PET-MAD-S 1.6 (machine-learned potential) gives the In_{As}[0] defect in AsGaInN [R3m] (28-atom host supercell, chemical potentials taken from the elemental phases) a defect formation energy of 2.7 eV.
DFT (PBE) gives the Cd_{Sn}[0] defect in CdO4SnZn [Imma] (28-atom supercell) a net spin magnetization integrated over the cell of 1.987 μB and a largest local magnetic moment (spin contribution) of 0.183 μB.